Simulation summary

According to r2SCAN+U with independent particles and r2SCAN+U's gap, at 589 nm, cubic HfV2O7 (Pa-3, #205) has an optical birefringence at λ = 589 nm (provided ħω is below the direct bandgap) of 0.000 and a refractive index at 589 nm (for photon energies below the direct gap) of 2.19.
According to r2SCAN+rVV10, Cs2GeSe3 (C2/m) has a maximum directional lattice thermal conductivity at 300 K from the Boltzmann transport equation with r2SCAN of 0.64 W m⁻¹ K⁻¹.
At the r2SCAN+rVV10 level, KCdGeAs2 (P-1, #2) shows an energy separation to the next conduction band at the CBM of 0.51 eV, a minimum splitting between the top two valence bands near the VBM of 0.27 eV, a mh* along the lightest direction of 0.37 m₀, a maximum eigenvalue of the hole effective-mass tensor of 35.72 m₀, a splitting between the spin-up and spin-down valence band maxima of 0.00 eV and a VB1–VB2 splitting at the VBM of 0.43 eV.
According to Boltzmann equation in r2SCAN, with Sc's mass set to 27, spinel ZnSc2S4 (temperature: 300, grain: 20, mass of: Sc, mass: 27.0) has a relative coherence contribution to the lattice thermal conductivity at 300 K (BTE, r2SCAN, one element's mass changed) of 3.77 %, a relative weight of four-phonon processes in the scattering of heat-conducting phonons at 300 K after changing the mass of one atomic species (r2SCAN Boltzmann transport) of 6.2 %, a mean free path Λ50 at which the normalized cumulative κ_lat reaches 0.5 (r²SCAN BTE, one element's mass modified, T = 300 K) of 141.5 nm, a lattice thermal conductivity along the a axis at 300 K from the Boltzmann transport equation in r2SCAN with the atomic mass of one element changed of 9.57 W m⁻¹ K⁻¹, a b-axis lattice thermal conductivity at 300 K (BTE, r2SCAN) with the atomic mass of one element changed of 9.57 W m⁻¹ K⁻¹ and a lattice thermal conductivity along the c axis at 300 K (BTE, r2SCAN, one element's mass modified) of 9.57 W m⁻¹ K⁻¹.
According to HSE06, Au2GaAlO4 (P-3m1, #164) has a calculated minimum direct band gap of 2.68 eV.
At the r²SCAN level, Zr3AlC (Cmcm, #63) shows an average interband ε2 from 800 to 2500 nm of 18.5, a mean absorption cross section per unit volume of a small sphere in water at wavelengths from 700 to 1350 nm of 6.7 μm² per μm³ and a mean absorption cross section per unit volume of a small sphere in water at wavelengths from 400 to 700 nm of 15.4 μm² per μm³.
According to r2SCAN+rVV10, Rb2HgSnTe4 (I-42m, #121) has a maximum directional lattice thermal conductivity at 300 K from the Boltzmann transport equation with r2SCAN of 0.95 W m⁻¹ K⁻¹.
According to r2SCAN+rVV10, Mg2HgSeS2 (Cmc21) has a cell volume per atom of 25 A^3/atom.
According to HSE06, Ca2ScSbO6 (P21/c) has a formation energy from the elements of -2.8 eV atom⁻¹.
At the BSE on r2SCAN level, zircon-type LuVO4 (I4_1/amd, #141) shows an O K-edge XLD of 1.54 Mb and a Bethe-Salpeter exciton binding energy Eb of the first O 1s absorption peak of 2.3 eV.
According to r²SCAN, Zr3TlS (Pm-3m, #221) has an Ep,mid/Ep,max of the three principal plasma energies of 1, a solar-weighted absorptance of a planar surface of 45 %, a light transmittance τv of a layer of thickness 10 nm under daylight illumination of 18 %, a −Re(ε)/Im(ε) at a wavelength of 633 nm of 0.00, a reflectivity R(λ = 633 nm) of 53 % and a reflectivity difference ΔR between polarisations at λ = 633 nm of 0 points.
According to r²SCAN, the SrO2 (3 0 1) surface (Immm, #71) has a surface energy of 0.5 J/m2.
At the HSE06 level, LuYO2(O2) (Cm, #8) shows a κ_lat (a axis, 300 K, HSE06 BTE) of 16.32 W m⁻¹ K⁻¹, a HSE06-BTE κl ∥ b at 300 K of 15.76 W m⁻¹ K⁻¹, a phonon thermal conductivity along c at 300 K from Boltzmann transport calculations with the HSE06 hybrid functional of 11.69 W m⁻¹ K⁻¹, a mean free path above which phonons carry half of the heat at 300 K (Boltzmann transport, HSE06) of 53.5 nm, an average isotopically pure lattice thermal conductivity at 300 K (BTE, HSE06) of 14.60 W m⁻¹ K⁻¹ and a fraction of the scattering of heat-carrying phonons arising from four-phonon (4ph) processes in an HSE06 Boltzmann transport calculation at 300 K of 2.9 %.
At the r²SCAN level, Sc5Ga2O2 (Imma, #74) shows a mass per unit volume of 4.14 g/cm^3, an energy relative to competing phases of 71 meV/atom, a cohesive energy per atom of 5.23 eV atom⁻¹ and a density of states at the Fermi level of 0.50 per eV per atom.
At the r2SCAN+rVV10 level, InGeTe3 (P-31m, #162) shows a mass per unit volume of 5.94 g/cm^3, an energy relative to competing phases of -25 meV/atom and a cohesive energy per atom of 3.11 eV atom⁻¹.
According to r2SCAN+rVV10, the K3In4Bi4 (1 0 0) surface (C2/m, #12) has a work function φ of 3.3 eV.